Calculated properties

rhombohedral ordered Ba0.75Sr0.25Si2 (space group R32, rhombohedral), substitutional Ge on the Si site (Ge_Si) (site 2 of 2), on 1 of 16 sublattice sites by DFT (PBEsol) → ΔE_sub -0.13 eV
cubic Cl6 K1 Rb1 W1 (space group F-43m, cubic), substitutional vanadium on the W site, on 1 of 4 sublattice sites by DFT (PBEsol) → ΔE_sub -2.58 eV
trigonal C1 Ge1 Si4 (space group P3m1, trigonal), substitutional P on the Ge site (P_Ge), on 1 of 4 sublattice sites by r2SCAN meta-GGA → ΔE_sub 1.16 eV
tetragonal gallium phosphate (space group I-4, tetragonal), substitutional As on the P site (As_P), on 1 of 5 sublattice sites by DFT (PBE) (remark: doubtful) → ΔE_sub 3.95 eV
trigonal Pt1 Se1 Te1 (space group P3m1, trigonal), substitutional Br on the Te site (Br_Te), on 1 of 9 sublattice sites by DFT (PBE) (remark: doubtful: it relaxed to a cell whose proportions differ from the given one's by over 8%) → ΔE_sub 0.65 eV
D019 trititanium aluminide, substitutional Ta on the Ti site (Ta_Ti), -2.25% biaxial strain in the (0001) plane, 1/18 doping by DFT (PBEsol) → ΔE_sub 0.21 eV
rhombohedral lanthanum yttrium oxide (space group R32, rhombohedral), substitutional Ba on the Y site (Ba_Y), on 1 of 6 sublattice sites by r2SCAN meta-GGA → ΔE_sub 4.70 eV
InAl3C3 (space group P-6m2), P substituting for C (4-fold site), 1 in 12 by PET-OMAD-S (machine-learned potential) → ΔE_sub -1.79 eV
WMoN2 (space group P-3m1), V substituting for W, 1 in 9 by DFT (PBEsol) → ΔE_sub -1.81 eV
orthorhombic Mn1 Rb2 S2 (space group Ibam, orthorhombic), substitutional Au on the Mn site (Au_Mn), on 1 of 6 sublattice sites by r2SCAN meta-GGA (remark: not the ground state) → ΔE_sub 2.23 eV
monoclinic ordered SnS1.5Se0.5 (space group P2/m, monoclinic), substitutional Bi on the Se site (Bi_Se), on 1 of 4 sublattice sites by r2SCAN meta-GGA (remark: doubtful: it includes the strain energy of another functional's geometry) → ΔE_sub 1.86 eV
cubic Co1 Sb1 V1 (space group F-43m, cubic), substitutional Ta on the vanadium site (Ta_V), on 1 of 8 sublattice sites by DFT (PBEsol) → ΔE_sub -0.14 eV